formula & space group & functional & result \\
\hline
MgZn4S4O & Imm2 & r2SCAN & average distance d_avg from S to the 4 nearest atoms 2.339 Å \\
CdZn3S3O & Amm2 & PBEsol & average distance d_avg from S to the 4 nearest atoms 2.371 Å \\
Cd2Al4Se3S5 & Cm & LDA & average distance d_avg from S to the 4 nearest atoms 2.439 Å; average distance d_avg from Se to the 4 nearest atoms 2.527 Å \\
monoclinic CsHSO4 & - & PBEsol & average distance d_avg from S to the 4 nearest atoms 1.495 Å \\
Li2Ga2Se3S & Cm & PBEsol & average distance d_avg from S to the 4 nearest atoms 2.466 Å; average distance d_avg from Se to the 4 nearest atoms 2.430 Å \\
Cd2HgZn2S5 & Cm & PBE & average distance d_avg from S to the 4 nearest atoms 2.492 Å \\
Be2Zn4TeS2Se3 & Cm & PBEsol & average distance d_avg from S to the 4 nearest atoms 2.256 Å; average distance d_avg from Te to the 4 nearest atoms 2.507 Å \\
Cd2SeSO8 & Pm & PBE & average distance d_avg from S to the 4 nearest atoms 1.496 Å; average distance d_avg from Se to the 4 nearest atoms 1.679 Å \\